Within harmonic transition-state theory on r2SCAN+rVV10//rev-vdW-DF2, the reaction MoCp2Cl2* → Mo(cyclo[CCHCHCHCH])CpCl2* + H* on Mo(110) precovered with 6.8 Cl per nm² (cell cross-section 1.75 nm^2) (remark: the same calculation in rev-vdW-DF2 missed its lab check on clean surfaces' barriers; any barrier to entering the layer is left out; may be too fast, as any rise to the separated fragments isn't counted) is found to have a log10 of the reactive uptake coefficient at 300 °C, excluding site blocking by the layer of 0.0.
the reaction Si3H8* → SiH3SiHSiH3* + H* on Ni/Si-terminated NiSi(111) with 1.9 dmap (1-dimethylamino-2-propoxide) per nm² preadsorbed (1.54 nm² cell, dmap: 1-dimethylamino-2-propoxide) was studied in rev-vdW-DF2 (remark: the layer has a lower arrangement that the search missed), where its length of the breaking Si-H bond in the transition state equals 1.63 Å, its rigid-slab imaginary frequency at the first-order saddle point, given as a positive number equals 55 cm^-1, its total net Bader charge of the adsorbed species in the TS geometry equals -0.27 e and its zero-point energy correction to the forward activation energy equals -0.08 eV.
the surface reaction SiCl3N(C(CH3)(NCH3))(CH3)(ads) → SiCl2N(C(CH3)(NCH3))(CH3)(ads) + Cl(ads) on CoSi2(110) (Co/Si termination) was studied in RPBE//rev-vdW-DF2 (remark: the saddle is mainly another motion than the bond's breaking), where its transition-state level on the energy profile, with the gas-phase reactant as zero equals 1.66 eV.
Within PBE0-D3(BJ)/SMD//B3LYP-D4, the aqueous-phase attack of the H2F3⁻ ion that cleaves the Si–N bond of Si(NHSiH3)(OH)2-NHSiH3 (a cluster representing silicon nitride) (1 M etchant, 3 more waters treated explicitly, associative channel) (remark: this method missed its lab check) is found to have a reactant-complex free energy at 25 °C, referenced to the free reactants of 8.9 kJ mol⁻¹, a free energy of TS1 (Si–F formation with H transfer) relative to the isolated reactants at 25 °C of 55.5 kJ mol⁻¹, a free energy ΔG of the reaction intermediate referenced to infinitely separated reactants (adduct, 25 °C) of -2.0 kJ mol⁻¹, a G(TS2) − G(separated reactants) for the Si–N bond-breaking step at 25 °C of 8.7 kJ mol⁻¹ and a Gibbs energy ΔG of the post-reactive complex relative to the reactants at infinite separation (25 °C) of -37.6 kJ mol⁻¹.
Within B3LYP-D4/C-PCM with no outer waters, [TiO(C2H4NO2)2(OH)]⁻ dissolved in water (distorted octahedral, singlet, ligand bound by 2 amine N and 2 carboxyl O; ligand, in any protonation state: glycinate) is found to have a min. Ti–O bond length (ligand carboxyl O) of 2.031 Å, a longest bond distance between Ti and a carboxyl O of the ligand of 2.106 Å, a r_min(Ti–N_amine) of 2.218 Å, a longest bond length from Ti to the ligand's amine N of 2.431 Å, a titanium–oxo bond distance of 1.672 Å and a Ti–OH distance of 1.899 Å.
The band of the bend of OH bonded to Si (5 modes per cell) at the reacting site before the step O-H* + SiMe3(NMe2) → O-SiMe3* + HNMe2 on silicon (111) surface terminated with one OH group per outermost atom (supercell cross-section 1.2 nm²) was studied in r2SCAN+rVV10 (remark: an idealized termination), where its ω_harm (intensity-weighted mean) equals 931 cm^-1 and its harmonic frequency ω of the deuterated analog (D for H) equals 687 cm^-1.
An O atom (of a hydroxyl; neighbours In at 2.13 Å (which has 6 O), Ga at 2.20 Å (5 O), In at 2.25 Å (6 O); H at 0.974 Å; 0.97 Å from the defect) at interstitial H (charge +1; as a hydroxyl; nearest metals Ga at 2.2 Å, In at 2.6 Å, In at 2.6 Å, In at 2.7 Å and In at 2.7 Å) in amorphous In-Ga oxide (In:Ga = 3:1) (1 eV broadening, energy scale calibrated to ZnO's measured peak) was studied in r2SCAN with half a core hole (remark: such values missed their lab check; a learned potential made the glass), where its E_onset (O K-edge, σ = 0.25 Mb) equals 533.42 eV, its intensity-weighted mean energy of the O K-edge absorption (528–548 eV) equals 540.37 eV, its O K-edge NEXAFS peak position (1st of 5) equals 535.5 eV, its O K-edge photoabsorption peak location (no. 2 of 5) equals 537.9 eV, its oxygen K-edge NEXAFS peak position (3rd peak out of 5) equals 539.8 eV and its O K-edge XAS peak position (4th of 5 peaks) equals 541.9 eV.
A Mg interstitial defect (Mg_i) in W2C (ditungsten carbide) (space group P-31m, no. 162) was studied in r2SCAN (remark: not checked against measurements), where its dissolution energy of Mg, referenced to bulk Mg equals 5.66 eV.
Within HSE06 on r2SCAN geometries, an In atom (bonded to 5 O; 3.56 Å from the defect) at an O vacancy (charge +2; the missing O was bonded to 3 In and 1 Ga; nearest metals In at 2.1 Å, Ga at 2.2 Å, In at 2.3 Å, In at 2.6 Å and Ga at 3.4 Å) in non-crystalline In-Ga oxide of metal composition In:Ga = 1:1 (remark: such values missed their lab check, which had only other elements; a learned potential made the glass) is found to have a ¹¹⁵In quadrupolar coupling constant C_Q of 82 MHz.
Within rev-vdW-DF2, the reaction Ta(CH3C(CH2)(CH3)N)(N(CH3)2)3* → Ta(N(CH3)2)3* + CH3C(CH2)(CH3)N* on N-terminated ε-TaN(10-11) (remark: this method puts whole depositions too far uphill) is found to have an energy change of the surface reaction, each species adsorbed on its own of -1.23 eV.
Within r2SCAN on rescaled PBEsol geometries, a free-standing (111) nanofilm (thickness 1.13 nm) of Pt (platinum) (space group Fm-3m, no. 225) (5 atomic layers thick, top surface covered by an ordered chlorine overlayer at 7.5 atoms nm⁻²) (remark: this method missed its lab check on elements' work functions) is found to have a mean work function φ (upper and lower surfaces) of 5.91 eV.
A surface Cu atom (bonded to 9 Cu, and to O of the adsorbate; 0.1 Å above the adsorbate-free surface's top heavy atom) beside intact adsorbed tBuOH on clean Cu(111) (adsorbate coverage of 1.14 per nm²) was studied in PBEsol ΔSCF on r2SCAN+rVV10 geometries (remark: its lab check passed, but had no case like this), where its EB(Cu 2p3/2) (EF = 0, calibrated to one experimental line) equals 932.43 eV and its Cu 2p3/2 CLS relative to the substrate component equals -0.38 eV.
a single Ir adatom at a close-packed step of V(110) was studied in transition-state theory on RPBE with PBEsol's prefactor (remark: the same calculation in r2SCAN+rVV10 missed its lab check on barriers; the prefactor is assumed, and may be tenfold off), where its step-edge exchange rate per path for adatom descent at 25 °C equals 280000 s⁻¹, its step-edge exchange rate per path for adatom descent at 100 °C equals 6.1e+06 s⁻¹, its step-edge exchange rate per path for adatom descent at 250 °C equals 2.1e+08 s⁻¹ and its step-edge exchange rate per path for adatom descent at 400 °C equals 1.5e+09 s⁻¹.
Within DD-PBE0 on HSE06 geometries, Sc on Al's site next to a vacancy of Al in wurtzite AlN (space group P63mc) (charge -2, spin 1/2, about C1 symmetry, nucleus: Al with 4 N at 1.86 to 1.89 Å, 1.89 Å from the atom with the most spin) is found to have a ²⁷Al quadrupolar coupling constant of -4.52 MHz and an atomic spin population (Voronoi partitioning) of 0.003 electrons.
Within HSE06, Au on Si's site in 4H-SiC (space group P63mc) (4H polytype, charge -1, spin 1, on the hexagonal site of Si, about Cs symmetry, nucleus: Si with 4 C at 1.83 to 1.89 Å, 3.16 Å from the atom with the most spin, mean of 2 alike) (remark: the ground state is unsure; the isotropic part lacks core polarization) is found to have a ²⁹Si principal hyperfine coupling constant (smallest in magnitude) of 8.79 MHz, a ²⁹Si principal hyperfine coupling constant (intermediate in magnitude) of 9.00 MHz and a ²⁹Si principal hyperfine coupling constant of largest magnitude of 9.50 MHz.
Within LAK on r2SCAN geometries, an In atom (bonded to 5 O and 1 H; to 6 O without the defect; 1.97 Å from the defect) at an O vacancy holding one H (charge +1; as H on metal; the missing O was bonded to 1 In, 2 Ga and 1 Zn; nearest metals Ga at 1.8 Å, Zn at 1.8 Å, In at 2.2 Å, Ga at 2.9 Å and In at 3.7 Å) in amorphous indium gallium zinc oxide with an atomic ratio of In:Ga:Zn = 2:1:1 (remark: such values missed their lab check, which had only other elements; a learned potential made the glass) is found to have a ¹¹⁵In quadrupolar coupling constant C_Q of 223 MHz.
A Ga atom (bonded to 4 O; 2.70 Å from the defect) at an O vacancy (charge +2; the missing O was bonded to 2 In and 2 Zn; nearest metals Zn at 2.1 Å, In at 2.2 Å, In at 2.3 Å, Zn at 2.5 Å and Ga at 2.7 Å) in a-InGaZnO4 obtained at a quenching rate of 3 K ps⁻¹ was studied in r2SCAN (remark: such values missed their lab check; a learned potential made the glass; includes a lasting rearrangement of the glass), where its quadrupole interaction constant C_Q of the ⁷¹Ga nucleus equals 14.5 MHz and its electric field gradient asymmetry parameter equals 0.46.
Within r2SCAN, PtAl2 (platinum dialuminide) (space group Fm-3m, no. 225) (fluorite, sheared on the (111) plane in the [-1-12] direction, all other stresses relaxed to zero) is found to have a shear-induced dilatation at 1.4% shear strain of 0.0 %, a shear-induced dilatation at 3.5% shear strain of 0.0 %, a shear-induced dilatation at 7% shear strain of 0.0 % and a shear-induced dilatation at 8.8% shear strain of -0.1 %.
A Zn atom (bonded to 4 O at 1.91 to 2.00 Å) in amorphous indium gallium zinc oxide with an atomic ratio of In:Ga:Zn = 1:1:4 (defect-free, melt-quenched sample 5) was studied in LAK on r2SCAN geometries (remark: such values missed their lab check; a learned potential made the glass), where its QCC C_Q for Zn-67 equals 20.9 MHz.
The Fe-Zn pair (FeGa–ZnGa) in beta-gallium oxide (charge +1, spin 3/2, on the Ga site with 4 O at a mean 1.84 Å and the Ga site with 6 O at a mean 2.00 Å, about C1 symmetry, nucleus: O with 1 Fe at 1.81 Å and 2 Ga at 1.93 to 2.07 Å, 1.81 Å from the atom with the most spin) was studied in HSE06 (remark: the ground state is unsure), where its oxygen-17 hyperfine interaction tensor eigenvalue closest to zero equals 8.26 MHz, its oxygen-17 hyperfine interaction tensor eigenvalue with the middle absolute value equals -8.95 MHz, its ¹⁷O principal hyperfine coupling constant (largest in magnitude) equals -21.2 MHz and its A_iso^core(¹⁷O) equals 2.28 MHz.
The Li-Li pair (LiZn–LiZn) in wurtzite zinc oxide (charge -1, spin 1/2, about C1 symmetry, nucleus: O with 2 Zn at 1.98 to 1.99 Å and 1 Li at 2.04 Å, with the most spin) was studied in HSE06, where its isotropic hyperfine parameter a for ¹⁷O equals -46.7 MHz, its axial component of the ¹⁷O hyperfine tensor, (A∥ − A_iso)/2 equals -127 MHz, its ¹⁷O nuclear quadrupole coupling e²Qq/h equals -14.7 MHz, its asymmetry parameter η equals 0.23, its atomic spin population (Voronoi partitioning) equals 0.869 electrons and its PAW-sphere s spin population of the atom equals 0.012 electrons.
Within TASK, interstitial O near the interface of Al2O3 on Ga-terminated GaAs(001) (8.1 Å into the GaAs from interface 2, the lower cation-terminated (001) face of GaAs against Al2O3, bonded to 1 As + 1 Ga at charge 0, bonded to 4 Ga at charge -2) (remark: one site in one model; shallow levels aren't counted) is found to have a stable charge state q at EF = EV (GaAs) of 0.00 e and a stable defect charge state at EF = EC of GaAs of -2 e.
Within harmonic transition-state theory on RPBE//rev-vdW-DF2, the H2O* + F* → HF* + OH* step on the (001) facet of the η2 phase of CuAl with Al/Cu termination, Miller indices referred to axes b < c < a (remark: a lower minimum lies just before the saddle) is found to have a log10 of the forward rate constant in s⁻¹ at 200 °C, per site at unit coverages of 2.5, a log10 of the forward rate constant in s⁻¹ at 300 °C, per site at unit coverages of 4.5 and a log10 of the forward rate constant in s⁻¹ at 400 °C, per site at unit coverages of 6.0.
Within transition-state theory with Eckart tunneling on ωB97M-V//ωB97X-D3(BJ), the gas-phase proton-transfer reaction ZnH(C2H5) + H2 → ZnH2 + C2H6 (remark: this method missed its lab check on rates) is found to have a log10(k∞/cm³ molecule⁻¹ s⁻¹) at 100 °C of -33.9, a log10(k∞/cm³ molecule⁻¹ s⁻¹) at 200 °C of -29.4, a log10(k∞/cm³ molecule⁻¹ s⁻¹) at 300 °C of -26.3 and a log10(k∞/cm³ molecule⁻¹ s⁻¹) at 400 °C of -24.1.